Calculated properties

RePt3Fe4 [Fmm2, #42] by r2SCAN meta-GGA (remark: not the ground state; doubtful) → density of states within about 0.4 eV of the Fermi level 0.884 states/eV per atom, spin polarisation near the Fermi level -19.50 %, largest spin moment on one atom 2.715 μB
ZrRuAu2 [P4/mmm, #123], neutral zirconium on the ruthenium site (ZrRu), 32-atom supercell by DFT (PBEsol) (remark: doubtful) → density of states within about 0.4 eV of the Fermi level 0.405 states/eV per atom
Zr3Cu4Ge2 [P31m, #157] by DFT (PBEsol) → density of states within about 0.4 eV of the Fermi level 0.386 states/eV per atom
Mo3Cr [Pm-3n, #223], neutral molybdenum vacancy (VMo), 32-atom supercell by r2SCAN+SOC → density of states within about 0.4 eV of the Fermi level 0.749 states/eV per atom
Ag5Cu [P4/mmm, #123], neutral silver vacancy (VAg) (site 3 of 3), 24-atom supercell by HSE06 hybrid DFT → density of states within about 0.4 eV of the Fermi level 0.233 states/eV per atom
PdAu3 [P6_3/mmc, #194], substitutional lithium on the palladium site (LiPd), 1 out of 6 by HSE06 hybrid DFT → density of states within about 0.4 eV of the Fermi level 0.249 states/eV per atom
Pt5Ni3Cu8 [C2/m, #12] by r2SCAN+SOC → density of states within about 0.4 eV of the Fermi level 0.706 states/eV per atom
YB6 [Pm-3m] by r2SCAN+SOC → density of states within about 0.4 eV of the Fermi level 0.116 states/eV per atom
Ca2Au3Al4Si2 [Cmmm, #65] by DFT-LDA → density of states within about 0.4 eV of the Fermi level 0.328 states/eV per atom
Sb8Se3 [C2/m, #12], substitutional sulfur on the selenium site (SSe) (3-fold site), 1 out of 9 by HSE06+D3(BJ) → density of states within about 0.4 eV of the Fermi level 0.121 states/eV per atom
Ta5W3 [Im-3m, #229] by rev-vdW-DF2 → density of states within about 0.4 eV of the Fermi level 0.938 states/eV per atom
Ca2PdAu3In2 [P3m1, #156], substitutional strontium on the calcium site (SrCa) (14-fold site), 1 out of 8 by r2SCAN+SOC → density of states within about 0.4 eV of the Fermi level 0.418 states/eV per atom
Nb4IrRhAl6 [P-3m1, #164] by MS-B86bl → density of states within about 0.4 eV of the Fermi level 0.542 states/eV per atom, energy of mixing from Nb2IrAl3 and Nb2RhAl3 in the P63/mmc structure 0.405 meV/atom
YAu2Ga2 [I4/mmm] by mBEEF → density of states within about 0.4 eV of the Fermi level 0.439 states/eV per atom
ScSe [P-6m2, #187] by DFT-LDA → density of states within about 0.4 eV of the Fermi level 1.024 states/eV per atom
RuNi3Si8 [Fmmm], neutral Ni interstitial, 24-atom cell by MS-PBEl → density of states within about 0.4 eV of the Fermi level 0.221 states/eV per atom
CaY3Zr2N6 [C2/m, #12], neutral nitrogen vacancy (VN) (next to 2 Ca, 3 Y and 1 Zr), 36-atom supercell by HSE06 hybrid DFT → density of states within about 0.4 eV of the Fermi level 0.161 states/eV per atom
Pd3AgZn [C2/m], Li substituting for Ag, 1 in 6 by DFT (PBEsol) → density of states within about 0.4 eV of the Fermi level 0.482 states/eV per atom
Nb2WMoSe8 [P3m1, #156], substitutional chromium on the niobium site (CrNb) (site 1 of 2), 1 out of 8 by r2SCAN meta-GGA → density of states within about 0.4 eV of the Fermi level 0.199 states/eV per atom, spin polarisation near the Fermi level -34.89 %, net spin moment of the cell 6.261 μB, largest spin moment on one atom 2.585 μB
Sr2Rh3PtGa4 [P-4m2, #115], neutral rhodium vacancy (VRh) (5-fold site), 30-atom supercell by r2SCAN meta-GGA → density of states within about 0.4 eV of the Fermi level 0.424 states/eV per atom
TiNbCo4Al2 [P-4m2], Zr substituting for Nb, 1 in 4 by SG4 → density of states within about 0.4 eV of the Fermi level 0.803 states/eV per atom
HfZrSn [Pnma, #62] by AM05 → density of states within about 0.4 eV of the Fermi level 0.825 states/eV per atom
TiPt4Se5Te5 [P3m1, #156], substitutional sulfur on the tellurium site (STe) (site 2 of 5), 1 out of 15 by rVV10 → density of states within about 0.4 eV of the Fermi level 0.450 states/eV per atom, spin polarisation near the Fermi level 8.20 %, net spin moment of the cell 0.629 μB, largest spin moment on one atom 0.193 μB
MgPt2Ga [P4/mmm, #123], substitutional silver on the platinum site (AgPt), 1 out of 16 by DFT (PBEsol) → density of states within about 0.4 eV of the Fermi level 0.285 states/eV per atom